Crystal & Symmetry & Case & Theory & Remark & Result \\
\hline
Al$_6$As$_5$Sb & Pm, no. 6 & point defect V$_{As}^{×}$ (site 2 of 5), 24-atom host supercell & DFT-r2SCAN & - & avg. 1NN radial relaxation around the defect (+ outward, − inward) -0.111 Å; largest host-atom relaxation distance 0.427 Å \\
YSc$_2$Cu & Cmcm, no. 63 & point defect V$_{Sc}^{×}$, 32-atom host supercell & DFT-r2SCAN & doubtful: the result may have an error that comes from the set-up or the analysis & avg. 1NN radial relaxation around the defect (+ outward, − inward) 0.003 Å \\
Hf$_6$ZrCN$_6$ & R3m, no. 160 & point defect C$_{N}^{×}$ (site 2 of 6), 56-atom host supercell & DFT-r2SCAN & - & avg. 1NN radial relaxation around the defect (+ outward, − inward) -0.020 Å; largest host-atom relaxation distance 0.025 Å \\
BaPtAl$_6$ & P4/mmm, no. 123 & point defect Pt$_{Al}^{×}$ (5-fold site), 32-atom host supercell & DFT-r2SCAN & - & avg. 1NN radial relaxation around the defect (+ outward, − inward) -0.124 Å; largest host-atom relaxation distance 0.130 Å \\
Mg$_3$Cd$_2$Zn$_3$O$_8$ & P3m1, no. 156 & point defect V$_{O}^{×}$ (site 6 of 8), 64-atom host supercell & DFT-HSE06 & - & avg. 1NN radial relaxation around the defect (+ outward, − inward) -0.117 Å; largest host-atom relaxation distance 0.263 Å \\
MgCuSnS$_4$ & Imma, no. 74 & point defect S$_{Cu}^{×}$, 28-atom host supercell & DFT-r2SCAN & doubtful: the cell, or its vacuum, may be too small for this result & avg. 1NN radial relaxation around the defect (+ outward, − inward) 0.304 Å; largest host-atom relaxation distance 0.705 Å \\
MgCd$_2$Se$_3$ & Imm2, no. 44 & point defect V$_{Cd}^{×}$, 30-atom host supercell & DFT-r2SCAN & - & avg. 1NN radial relaxation around the defect (+ outward, − inward) -0.107 Å; largest host-atom relaxation distance 0.197 Å \\
MgY$_2$ZrO$_6$ & P2$_1$/c, no. 14 & point defect V$_{O}^{×}$ (site 2 of 3), 40-atom host supercell & DFT-r2SCAN & - & avg. 1NN radial relaxation around the defect (+ outward, − inward) 0.024 Å; largest host-atom relaxation distance 0.091 Å \\
MgPt$_4$PdSb & P4/mmm, no. 123 & point defect V$_{Mg}^{×}$, 28-atom host supercell & DFT-r2SCAN & - & avg. 1NN radial relaxation around the defect (+ outward, − inward) -0.042 Å; largest host-atom relaxation distance 0.056 Å \\
MgLa$_2$Ni$_3$Sb$_4$ & P$\bar{4}$m2, no. 115 & point defect V$_{Ni}^{×}$ (5-fold site), 30-atom host supercell & DFT-r2SCAN & - & avg. 1NN radial relaxation around the defect (+ outward, − inward) -0.032 Å; largest host-atom relaxation distance 0.129 Å \\
Ge5Si2C & Cm & neutral Ge vacancy (site 2 of 5), 32-atom cell & DFT-r2SCAN & - & avg. 1NN radial relaxation around the defect (+ outward, − inward) -0.286 Å; largest host-atom relaxation distance 0.418 Å \\
Ga$_6$PAs$_2$Sb$_3$ & Cm, no. 8 & point defect P$_{Sb}^{×}$ (site 1 of 3), 36-atom host supercell & DFT-r2SCAN & - & avg. 1NN radial relaxation around the defect (+ outward, − inward) -0.192 Å; largest host-atom relaxation distance 0.201 Å \\
Mg$_2$Pb$_5$S$_7$ & C2/m, no. 12 & point defect V$_{S}^{×}$ (site 3 of 4), 42-atom host supercell & DFT-r2SCAN & - & avg. 1NN radial relaxation around the defect (+ outward, − inward) -0.100 Å; largest host-atom relaxation distance 0.106 Å \\
HfZr$_4$TiN$_6$ & Pm, no. 6 & point defect V$_{Zr}^{×}$ (site 4 of 4), 24-atom host supercell & DFT-r2SCAN & - & avg. 1NN radial relaxation around the defect (+ outward, − inward) 0.080 Å; largest host-atom relaxation distance 0.104 Å \\
In$_5$Al$_2$PAs$_6$ & Imm2, no. 44 & point defect V$_{As}^{×}$ (site 1 of 6), 28-atom host supercell & DFT-r2SCAN & - & avg. 1NN radial relaxation around the defect (+ outward, − inward) -0.108 Å; largest host-atom relaxation distance 0.887 Å \\
TiAuIn2 & P4/mmm & neutral Ti vacancy, 32-atom cell & DFT-r2SCAN & - & avg. 1NN radial relaxation around the defect (+ outward, − inward) -0.036 Å; largest host-atom relaxation distance 0.117 Å \\
W$_2$Ru$_3$Ir$_3$ & P$\bar{6}$m2, no. 187 & point defect W$_{Ru}^{×}$, 24-atom host supercell & DFT-r2SCAN & - & avg. 1NN radial relaxation around the defect (+ outward, − inward) 0.012 Å; largest host-atom relaxation distance 0.076 Å \\
Rb2TeO4 & I4/mmm & neutral Rb vacancy, 35-atom cell & DFT-r2SCAN & - & avg. 1NN radial relaxation around the defect (+ outward, − inward) 0.040 Å; largest host-atom relaxation distance 0.085 Å \\
Zr$_2$VAl$_3$ & R$\bar{3}$m, no. 166 & point defect Vac$_{Zr}^{×}$, 24-atom host supercell & DFT-PBEsol & - & avg. 1NN radial relaxation around the defect (+ outward, − inward) 0.016 Å; largest host-atom relaxation distance 0.142 Å \\
YZnGa$_2$ & P4/mmm, no. 123 & point defect V$_{Zn}^{×}$, 32-atom host supercell & DFT-r2SCAN & - & avg. 1NN radial relaxation around the defect (+ outward, − inward) 0.003 Å; largest host-atom relaxation distance 0.063 Å \\
Sc$_8$ZrN$_6$ & R$\bar{3}$, no. 148 & point defect Zr$_{Sc}^{×}$ (3-fold site), 30-atom host supercell & DFT-r2SCAN & - & avg. 1NN radial relaxation around the defect (+ outward, − inward) 0.018 Å; largest host-atom relaxation distance 0.032 Å \\
Hg$_2$Zn$_5$S$_6$Se & P1, no. 1 & point defect V$_{Hg}^{×}$ (next to 2 S and 2 Se), 28-atom host supercell & DFT-r2SCAN & - & avg. 1NN radial relaxation around the defect (+ outward, − inward) -0.405 Å; largest host-atom relaxation distance 0.860 Å \\
alpha-osmium tetraphosphide & - & point defect V$_{P}^{×}$ (next to 2 Os and 2 P), 30-atom host supercell & DFT-r2SCAN & - & avg. 1NN radial relaxation around the defect (+ outward, − inward) -0.049 Å; largest host-atom relaxation distance 0.217 Å \\
Mg5CuNi2O8 & P4/mmm & neutral O vacancy (next to 2 Cu and 4 Mg), 32-atom cell & DFT-r2SCAN & - & avg. 1NN radial relaxation around the defect (+ outward, − inward) 0.036 Å; largest host-atom relaxation distance 0.126 Å \\